Computed values

We ran r2SCAN+rVV10 on rescaled PBEsol geometries on a foreign Ru atom on the (111) crystal face of iridium (Ir) (Fm-3m, no. 225) (Ru adsorbed at a threefold hcp site on the terrace, one every 8.1 Å along the step direction, unreconstructed (332) vicinal with 12.5 Å wide terraces and close-packed type-B steps (triangular microfacets)) (remark: relaxed with another moment than this method's; a lower electronic state may be missing) and found that its magnetic moment of Ru is 1.7 μB.